Simulation summary

We ran r2SCAN on RbPuO<sub>3</sub> (space group Pm-3m) and found that its magnetic moment per atom is 0.0 μ_B/atom.

When SrCo2(HAsO4)(AsO4)(OH)·H2O (space group P21/c) is calculated with r²SCAN+U, the magnetic moment per atom is 0.0 μ_B/atom.